Compound & Symmetry & Functional & Remark & Highest Γ-point phonon frequency [cm-1] \\
\hline
Cu$_4$ZrS$_4$ & I-42m & MACE-MPA-0 (machine-learned potential) & without LO-TO splitting & 409 \\
Sr$_3$Mg$_2$ & P4/mmm & GGA-PBEsol & without LO-TO splitting & 170 \\
Ta$_5$Nb$_4$Pd & P4/mmm & GGA-PBEsol & without LO-TO splitting & 217 \\
HfPdAgAl & F-43m & GGA-PBEsol & without LO-TO splitting & 227 \\
Ti$_2$NbCo$_3$ & Imma & GGA-PBEsol & without LO-TO splitting & 318 \\
W$_4$Ir$_5$Zn & P4/mmm & MACE-MPA-0 (machine-learned potential) & without LO-TO splitting & 207 \\
Mg$_3$Hf$_2$TaN$_6$ & C2/m & PET-MAD-S 1.6 (machine-learned potential) & without LO-TO splitting & 661 \\
Ti4Fe5Al & P4/mmm & SevenNet-l3i5 (machine-learned potential) & without LO-TO splitting & 323 \\
Y2GaSi2 & Immm & GGA-PBEsol & without LO-TO splitting & 388 \\
ZrTaAg & P4/nmm & GGA-PBEsol & without LO-TO splitting & 185 \\
Rb$_2$Li$_2$PbO$_4$ & C2/m & GGA-PBEsol & without LO-TO splitting & 576 \\
Cs$_2$NiPo$_2$ & Immm & GGA-PBEsol & without LO-TO splitting & 218 \\
Zr$_3$N$_2$ & R3m & PET-OMat-S (machine-learned potential) & without LO-TO splitting & 478 \\
KFeAs & P4/nmm & GGA-PBEsol & without LO-TO splitting & 317 \\
Mg$_2$Sc$_2$Zr & I4/mmm & GGA-PBEsol & without LO-TO splitting & 248 \\
NiAgCu2 & R3m & EAM (force field) & without LO-TO splitting & 274 \\
La$_2$Pt$_3$NiIn$_2$ & P3m1 & PET-OMat-S (machine-learned potential) & without LO-TO splitting & 164 \\
MgHf2C & R-3m & GGA-PBEsol & without LO-TO splitting & 607 \\
Zr2PS2 & R-3m & rVV10 & without LO-TO splitting & 370 \\
ScPd$_2$In$_7$ & I4/mmm & SevenNet-0 (machine-learned potential) & without LO-TO splitting & 139 \\
Y$_4$AsTe$_3$ & I4/mmm & GGA-PBEsol & without LO-TO splitting & 219 \\
ZrMo2SiC4 & P3m1 & PET-OMat-S (machine-learned potential) & without LO-TO splitting & 735 \\
CaIn2Ir4Ge4 & I-42m & GGA-PBEsol & without LO-TO splitting & 306 \\
Pd6AuIn8 & R-3 & GGA-PBEsol & without LO-TO splitting & 194 \\
Ni$_3$Ge$_2$ & Pmma & MACE-MPA-0 (machine-learned potential) & without LO-TO splitting & 291 \\
Hf$_6$AlN & R-3 & PET-OMAD-S (machine-learned potential) & without LO-TO splitting & 535 \\
HfPtS$_3$Se & Pm & rVV10 & without LO-TO splitting & 356 \\
Ge$_2$SeTe & R3m & GGA-PBEsol & without LO-TO splitting & 186 \\
MgZn$_4$Se$_4$Te & Imm2 & GGA-PBEsol & without LO-TO splitting & 321 \\
NbPt3Al2 & P4/mmm & MACE-MPA-0 (machine-learned potential) & without LO-TO splitting & 306 \\
SrCaSb & I4/mmm & MACE-MPA-0 (machine-learned potential) & without LO-TO splitting & 198 \\
TaCrGaC & P-3m1 & PET-OMat-S (machine-learned potential) & without LO-TO splitting & 692 \\